Calculated properties

Calculations on the etch step (*Ge)2(*GeF)GeF + Br(g) → (*Ge)2GeBrF + *GeF• (Br• breaking the Ge-Ge dimer bond) on F-terminated Ge(100)-(2×1), one F per dimer atom (1.28 nm² surface cell) with r²SCAN+rVV10 (remark: without the halogen atom's spin-orbit coupling) yield a ZPE correction to the reaction energy (separated reactants → product) of 0.01 eV.
Calculations on the etch step (*Si)SiF3 + F2(g) → *SiF + SiF4(g) (F2 breaking the last Si-Si back bond; once the site has reacted with 2 F2) on Si(110), with one F on each top Si atom (1.25 nm² cell) with r²SCAN+rVV10 (remark: may include the relief of strain in an etched pit) yield a ZPE(separated products) − ZPE(separated reactants) of 0.05 eV.
Calculations on the ligand transfer F* + BCl3 → Cl* + BFCl2, which hands Cl to a top Al atom (originally bonded to 2 O and 2 F; already with 2 Cl in place of as many F) on fluorinated α-Al₂O₃(0001) with 10.2×10¹⁴ F/cm² (1.37 nm² surface cell) with r²SCAN+rVV10 (remark: the ligand ends on another atom; the starting surface has a lower form) yield a ΔE_ZPE for the reaction, from isolated reactants to isolated products of 0.01 eV.